First-principles data

O-site vacancy in amorphous quaternary In–Ga–Zn–O, In:Ga:Zn = 4:2:3, 168-atom supercell, sample 2, EF at the CBM, referenced to ½O2
functional: DFT (r2SCAN)
remark: a learned potential made the glass; not checked against measurements
minimum formation energy among the sites for charge +2: 1.73 eV
minimum formation energy among the sites for charge 0: 2.27 eV

substrate-free HfO2 film with a thickness of 6 cation layers, cut parallel to the (001) plane of the polar Pca21 crystal, polarization along c, 1×2 surface cell, positive and negative polar surfaces bearing 2 OH⁻ and 2 H⁺ respectively, Be-doped (1 on Hf sites, with 1 O vacancy, per 52 Å² cell), dopants in the surface cation layer on the positive side
functional: one-shot HSE06 on r²SCAN+rVV10 orbitals and geometries
remark: not checked against measurements; includes a lasting rearrangement of the host
solution energy (taking up wurtzite BeO and giving off monoclinic HfO2): 0.828 eV per Be

reaction SbF3(g) → SbF2(g) + F(g)
functional: r²SCAN-D4//ωB97X-D3(BJ)
remark: not checked against measurements
bond dissociation energy at 0 K: 4.98 eV

an adlayer of atomic I on Co/Si-terminated CoSi(100), 1.17 nm² cell
functional: r²SCAN+rVV10//rev-vdW-DF2
remark: not checked against measurements; the slab's lower magnetic state isn't used
average formation energy per adsorbate at a coverage of 0.9 nm⁻², relative to gas-phase I2: -1.74 eV
average formation energy per adsorbate at a coverage of 1.7 nm⁻², relative to gas-phase I2: -1.76 eV
average formation energy per adsorbate at a coverage of 2.6 nm⁻², relative to gas-phase I2: -1.75 eV
average formation energy per adsorbate at a coverage of 3.4 nm⁻², relative to gas-phase I2: -1.76 eV
average formation energy per adsorbate at a coverage of 4.3 nm⁻², relative to gas-phase I2: -1.75 eV
average formation energy per adsorbate at a coverage of 5.1 nm⁻², relative to gas-phase I2: -1.76 eV

reaction Si2H3(g) → SiH2Si(g) + H(g), parent molecule: disilenyl radical
functional: CCSD(T)//ωB97X-D3(BJ)
remark: not checked against measurements
bond dissociation energy at 0 K: 2.65 eV

reaction acac* → CH3C(CH)O* + CH3CO* on Al-terminated RuAl(100), acac: acetylacetonate
functional: harmonic transition-state theory on r²SCAN+rVV10//rev-vdW-DF2
remark: the same calculation in rev-vdW-DF2 missed its lab check on barriers
log10 of the rate constant of the forward reaction in s⁻¹ at 200 °C: 8.4
log10 of the rate constant of the forward reaction in s⁻¹ at 300 °C: 9.2
log10 of the rate constant of the forward reaction in s⁻¹ at 400 °C: 9.8
log10 kb (s⁻¹ per site, unit coverages) at 300 °C: 11.2

GaAl7N8 (Cm), P on N's site, an ordered alloy, on the 2a site with 3 Al + 1 Ga neighbours at a mean 1.91 Å, with the pure elements as reservoirs
functional: hybrid DFT (HSE06)
remark: not checked against measurements
defect formation energy E^f for a mid-gap Fermi level: 3.96 eV
q minimizing the formation energy E_f(q) at EF = Eg/2 above the VBM: 0.00 e
formation energy E_f of the defect with charge +1 for a Fermi level at the top of the valence band: 3.09 eV
formation energy E_f of the defect with charge 0 for a Fermi level at the top of the valence band: 3.96 eV

F-for-O substitution in amorphous In-Zn oxide with 1 In to every 5 Zn, site-averaged
functional: DFT (r2SCAN)
remark: a learned potential made the glass; not checked against measurements; the sites that gave a value needn't be typical
V_O filling energy per ½F2 (charge 0 vacant, +1 occupied, εF at the CBM, negative if energy is released): -5.04 eV
V_O filling energy per ½F2 (charge +2 vacant, +1 occupied, εF at the CBM, negative if energy is released): -4.23 eV

Si dangling bond (backed by three Si) with added OH near the interface of nitrided SiO2 on Si(001), 1.4 Å from interface 1 on the Si side
functional: DFT (r2SCAN)
remark: one site in one model; this method missed its lab check
O–H bond length in charge state 0: 0.968 Å
O-H stretch harmonic vibrational frequency in the 0 charge state: 3649 cm-1
anharmonic oxygen-hydrogen stretching wavenumber, charge 0: 3414 cm-1
harmonic ν̃(O–D) for defect charge 0: 2656 cm-1
ν_anh(O-D), charge 0: 2532 cm-1

amorphous Si4O5N2, one He atom
functional: transition-state theory on rev-vdW-DF2 on r²SCAN+rVV10 geometries
remark: not checked against measurements; a learned potential made the glass; uncertain by an order of magnitude or more; a real film may be far more permeable
common logarithm of the infinite-dilution permeability in mol m⁻¹ s⁻¹ Pa⁻¹ at T = 25 °C (median of 5 supercells): -20.3
common logarithm of the infinite-dilution permeability in mol m⁻¹ s⁻¹ Pa⁻¹ at T = 200 °C (median of 5 supercells): -17.6
common logarithm of the infinite-dilution permeability in mol m⁻¹ s⁻¹ Pa⁻¹ at T = 400 °C (median of 5 supercells): -16.1
common logarithm of the infinite-dilution permeability in mol m⁻¹ s⁻¹ Pa⁻¹ at T = 900 °C (median of 5 supercells): -14.7

adatom of H on the Se face on free-standing monolayer WSSe (Janus 2H)
functional: hybrid DFT (HSE06)
remark: the same atoms are lower as another defect; not checked against measurements
formation energy of the neutral defect relative to gas-phase H2: 2.06 eV

a-Si3N4 with an areal density of 4.3 per nm² for NH2 and 4.3 per nm² for NH, reaction [C2H3O2]* + Mo(cht)(CO)3 → [C2H3O2]Mo(cht)(CO)2* + CO (Mo(cht)(CO)3 = tricarbonyl(cycloheptatriene)molybdenum) at a full inhibitor layer of acetic acid (bound by AcOH + NH2* → C2H3O2* + NH3; 4.3 per nm²), 1.16 nm² surface unit cell
functional: r²SCAN+rVV10
remark: an unconfirmed saddle; one patch of a glass that a learned potential made; the slab has a lower form
Bader charge on the reacting O atom in the transition state: -1.24 e
Bader charge on the reacting Mo atom in the transition state: 1.42 e
Bader charge on the reacting C atom in the transition state: 1.09 e